Computed values

Crystal & Space group & Functional & Result & lab value \\
\hline
zuktamrurite (FeP2) & - & DFT-PBEsol & calculated band gap 0.39 eV & band gap = 0.4 eV (C18) \\
Zn4InGaO7 & P63/mmc & SevenNet-l3i5 (machine-learned potential) & volume 12.3 Å³/atom & - \\